Simulation summary

Crystal; Space group; Method; Density of states within about 0.4 eV of the Fermi level [states/eV per atom]; Spin polarisation near the Fermi level [%]; Largest spin moment on one atom [μB]
V-Cd compound VCd12; Im-3; LDA; 0.507; 12.97; 1.988